Calculated properties

Crystal & Symmetry & System & Method & Remark & Result \\
\hline
GeBrI & - & two-dimensional crystal & DFT (PBEsol) & - & mean distance to the nearest neighbour 2.860 Å; height between the outermost atoms 3.313 Å; lattice constant a 4.090 Å; mean distance from the Ge site to its 6 nearest neighbours 2.887 Å \\
SnPtSe4 & - & sheet, on the lattice of SnPtS4 & DFT (PBE) & - & mean distance to the nearest neighbour 2.541 Å; height between the outermost atoms 3.164 Å; mean distance from the Se site to its 3 nearest neighbours 2.595 Å \\
B1 YN & - & +1.6% biaxial strain in the (001) plane, other dimensions held & DFT (r2SCAN) & - & mean distance to the nearest neighbour 2.448 Å; shortest distance from N to its first shell of neighbours 2.448 Å; longest distance from N to its first shell of neighbours 2.487 Å \\
Hg2MoO4 & I4/mmm & on the lattice of Hg2CrO4 & DFT (PBE) & - & mean distance to the nearest neighbour 2.064 Å; mean distance from the Mo site to its 4 nearest neighbours 1.783 Å \\
Al5NP4 & Imm2 & +1.6% uniaxial strain along [010], other dimensions held & DFT (PBE) & - & mean distance to the nearest neighbour 2.206 Å; shortest distance from N to its first shell of neighbours 1.944 Å; longest distance from N to its first shell of neighbours 2.123 Å \\
La$_{5}$N$_{4}$Sb & C2/m & -1.5% biaxial strain in the (010) plane, other dimensions held & DFT (PBEsol) & - & mean distance to the nearest neighbour 2.527 Å; shortest distance from N to its first shell of neighbours 2.379 Å; longest distance from N to its first shell of neighbours 2.701 Å \\
InGaAl2Se6 & Pm & +3% [001]/[010] shear strain & DFT (PBEsol) & - & mean distance to the nearest neighbour 2.398 Å; shortest distance from Se to its first shell of neighbours 2.327 Å; longest distance from Se to its first shell of neighbours 2.625 Å \\
Sb$_{4}$Se$_{3}$S$_{3}$ & - & two-dimensional crystal & DFT (PBEsol) & - & mean distance to the nearest neighbour 2.520 Å; height between the outermost atoms 2.941 Å; lattice constant a 4.104 Å; lattice constant b 12.58 Å; mean distance from the Sb site to its 3 nearest neighbours 2.578 Å \\
Co$_{2}$Pt$_{3}$Al$_{5}$ intermetallic & Cmmm & on the lattice of Co2Ni3Al5 & DFT (PBEsol) & - & mean distance to the nearest neighbour 2.387 Å; mean distance from the Pt site to its 8 nearest neighbours 2.508 Å \\
GeSb$_{2}$Se$_{4}$ & - & two-dimensional crystal & DFT (PBE) & - & mean distance to the nearest neighbour 2.788 Å; height between the outermost atoms 10.56 Å; lattice constant a 4.011 Å; mean distance from the Se site to its first shell of neighbours 2.920 Å \\
Pb$_{2}$GeSiO$_{8}$ & C2/m & on the lattice of Sn2GeSiO8 & DFT (PBE) & - & mean distance to the nearest neighbour 1.855 Å; mean distance from the Pb site to its 6 nearest neighbours 2.121 Å \\
Hg2Zn2SeSTe2 & P3m1 & under uniaxial strain of +3% in the [0001] direction, other dimensions fixed & DFT (PBEsol) & - & mean distance to the nearest neighbour 2.528 Å; shortest distance from Se to its first shell of neighbours 2.471 Å; longest distance from Se to its first shell of neighbours 2.684 Å \\
BaZrNi$_{10}$ intermetallic & P6/mmm & +2% biaxial strain in the (0001) plane, other dimensions held & DFT (PBE) & - & mean distance to the nearest neighbour 2.513 Å; shortest distance from Ni to its first shell of neighbours 2.415 Å; longest distance from Ni to its first shell of neighbours 2.888 Å \\
Ag2Ga2Se3Te & P3m1 & on the lattice of In2Ga2Se3Te & PBE+D3(BJ) & - & mean distance to the nearest neighbour 2.538 Å; mean distance from the Ag site to its 4 nearest neighbours 2.511 Å \\
manganese nickel germanide (MnNi$_{2}$Ge$_{2}$) & Cmcm & -3% biaxial strain in the (100) plane, other dimensions held & DFT (LDA) & doubtful & mean distance to the nearest neighbour 2.267 Å; shortest distance from Mn to its first shell of neighbours 2.470 Å; longest distance from Mn to its first shell of neighbours 2.653 Å \\
LaScB2S6 & R-3 & on the lattice of LuScB2S6 & DFT (r2SCAN) & - & mean distance to the nearest neighbour 1.965 Å; mean distance from the La site to its 6 nearest neighbours 2.825 Å \\
CdAs$_{2}$SnS$_{6}$ & - & two-dimensional crystal & DFT (PBEsol) & - & mean distance to the nearest neighbour 2.303 Å; height between the outermost atoms 3.550 Å; lattice constant a 6.467 Å; mean distance from the As site to its 4 nearest neighbours 2.244 Å \\
potassium lanthanum zirconium oxide (KLaZr$_{2}$O$_{6}$) & Pmma & +1.5% biaxial strain in the (001) plane, other dimensions held & DFT (PBE) & - & mean distance to the nearest neighbour 2.208 Å; shortest distance from O to its first shell of neighbours 2.075 Å; longest distance from O to its first shell of neighbours 2.398 Å \\
AlSbO$_{4}$ & P3$_{1}$21 & +3% biaxial strain in the (0001) plane, other dimensions held & DFT (PBE) & - & mean distance to the nearest neighbour 1.794 Å; shortest distance from Sb to its first shell of neighbours 1.886 Å; longest distance from Sb to its first shell of neighbours 1.893 Å \\
Li2TaAsO6 & P4/m & on the lattice of Li2TaNbO6 & DFT (PBE) & - & mean distance to the nearest neighbour 2.035 Å; mean distance from the As site to its 6 nearest neighbours 1.921 Å \\
Sr$_{4}$IBr$_{7}$ & Cm & on the lattice of Ca4IBr7 & DFT (r2SCAN) & - & mean distance to the nearest neighbour 2.971 Å; mean distance from the Sr site to its 6 nearest neighbours 2.999 Å \\
W$_{2}$Ti$_{2}$STe$_{7}$ & - & two-dimensional crystal & rev-vdW-DF2 & - & mean distance to the nearest neighbour 2.664 Å; height between the outermost atoms 10.65 Å; lattice constant a 3.370 Å; lattice constant b 6.537 Å; mean distance from the Ti site to its first shell of neighbours 2.748 Å \\
Ge2ZrTiO6 & R3m & +2.4% uniaxial strain along [0001], other dimensions held & DFT (PBEsol) & - & mean distance to the nearest neighbour 1.946 Å; shortest distance from Zr to its first shell of neighbours 1.987 Å; longest distance from Zr to its first shell of neighbours 2.258 Å \\
NiCu intermetallic & P4/mmm & on the lattice of AuCu & DFT (PBE) & - & mean distance to the nearest neighbour 2.740 Å; mean distance from the Ni site to its 12 nearest neighbours 2.771 Å \\